DFT results

r2SCAN meta-GGA predicts that tetragonal BaCaGe in P4/nmm (temperature: 300, doping: 20) has a calculated signed energy gap Eg including SOC (negative for overlapping bands) of 0.14 eV.

r2SCAN's bands with HSE06's correction to the gap (with spin-orbit coupling) gives tetragonal SnS2 in I-42d (temperature: 600, doping: 20) a calculated signed energy gap Eg including SOC (negative for overlapping bands) of 2.78 eV.

r2SCAN meta-GGA predicts that zinc-blende HgO (temperature: 300, doping: 20) has a calculated signed energy gap Eg including SOC (negative for overlapping bands) of 0.18 eV.

r2SCAN's bands with HSE06's correction to the gap (with spin-orbit coupling) gives UO2Br2 in I4/mmm (temperature: 600, doping: 20) a calculated signed energy gap Eg including SOC (negative for overlapping bands) of 1.67 eV.

r2SCAN's bands with HSE06's correction to the gap (with spin-orbit coupling) gives orthorhombic Sc2S2BrCl in Pmm2 a calculated signed energy gap Eg including SOC (negative for overlapping bands) of 3.00 eV.

r2SCAN's bands with HSE06's correction to the gap (with spin-orbit coupling) gives rhombohedral NaGeAs in R3m (temperature: 300, doping: 20) a calculated signed energy gap Eg including SOC (negative for overlapping bands) of 0.75 eV.

r2SCAN's bands with HSE06's correction to the gap (with spin-orbit coupling) gives cubic AgCu3TiSe4 in P-43m (temperature: 600, doping: 21) a calculated signed energy gap Eg including SOC (negative for overlapping bands) of 2.27 eV.

r2SCAN's bands with HSE06's correction to the gap (with spin-orbit coupling) gives tetragonal KCdAs in P4/nmm (temperature: 300, doping: 20) a calculated signed energy gap Eg including SOC (negative for overlapping bands) of 0.81 eV.

r2SCAN's bands with HSE06's correction to the gap (with spin-orbit coupling) predicts that orthorhombic CsPbSb in Imm2 (temperature: 600, doping: 20) has a calculated signed energy gap Eg including SOC (negative for overlapping bands) of 0.85 eV.

r2SCAN meta-GGA gives orthorhombic Cu2SiSe3 in Imm2 (temperature: 600, doping: 20) a calculated signed energy gap Eg including SOC (negative for overlapping bands) of -0.07 eV.

r2SCAN's bands with HSE06's correction to the gap (with spin-orbit coupling) predicts that tetragonal CuCl in I4_1/amd (temperature: 600, doping: 21) has a calculated signed energy gap Eg including SOC (negative for overlapping bands) of 2.93 eV.

r2SCAN's bands with HSE06's correction to the gap (with spin-orbit coupling) gives rhombohedral PbPtCl6 in R-3m a calculated signed energy gap Eg including SOC (negative for overlapping bands) of 2.47 eV.